First-principles data

formula	system	functional	remark	result
boron interstitial in the subsurface region of tetragonal WSi2(112) (Si-terminated)	1.2 B nm⁻², minimum-energy site for 2.15 Å ≤ depth ≤ 4.3 Å	RPBE on rescaled rev-vdW-DF2 geometries	the same calculation in rev-vdW-DF2 missed its lab check on pure metals	boron absorption energy (gas reference: BH3 minus 3/2 H2, negative for exothermic uptake) 0.10 eV
MgO	B dopant on an O site (BO), neutral defect with 3 unpaired electrons, concentration 1 × 10²⁰ cm⁻³	PBEsol (partly with r²SCAN force constants) + T-matrix and Boltzmann transport	the same calculation in r2SCAN missed its lab check; leaves out scattering by the defect's spin or reorientation	kL (T = 300 K, boundary scattering length 20 nm) 17.3 W/(m·K); kL (T = 300 K, boundary scattering length 100 nm) 27.8 W/(m·K); kL (T = 300 K, boundary scattering length 1000 nm) 37.5 W/(m·K)